| crystal | case | method | remark | Hf 4f7/2 BE (vs. E_vac of the adsorbate-free surface, one-point calibration to experiment) [eV] |
|---|---|---|---|---|
| hydroxylated monoclinic HfO2(-111), with 2.3 terminal OH and 2.3 bridging OH per nm² | Hf atom (in C6H18HfN3; bonded to 3 N, and to 2 O of the surface) of the adsorbed product of the step O-H* + HfCp(NMe2)3 → O-Hf(NMe2)3* + CpH, coverage 0.76 per nm² | r²SCAN ΔSCF on r²SCAN+rVV10 geometries | its lab check passed, but had no case like this; its calibration, in a metal, may not carry over; the product may have lower forms; less sure for a transition metal in a compound | 20.61 |